compound & case & method & remark & E$_{TS}$ relative to the gas-phase reactant [eV] \\
\hline
the reaction RhCp(CO)2* → Rh(CO)2* + (Cp)* on Rh(100) & - & rev-vdW-DF2 & this method missed its lab check & -3.85 \\
decomposition of HCOOH* to COOH* + H* over Ru(0001) in the presence of coadsorbed cyclopentadienyl (Cp) at 1.3 nm⁻² & 1.59 nm² cell & r2SCAN+rVV10//rev-vdW-DF2 & the same calculation in rev-vdW-DF2 missed its lab check on clean surfaces' barriers; any barrier to entering the layer is left out & -0.90 \\
splitting of surface-bound CH$_{3}$CH(CH$_{3}$)OH into surface-bound CH$_{3}$CH(CH$_{3}$)O and one H adatom on Mo(110) with C6H5C2H5 preadsorbed at an areal density of 1.7 nm⁻² & 1.75 nm² cell, PhEt: ethylbenzene & r2SCAN+rVV10//rev-vdW-DF2 & the same calculation in rev-vdW-DF2 missed its lab check on clean surfaces' barriers; the search may have missed a lower arrangement of the layer; any barrier to entering the layer is left out & -0.67 \\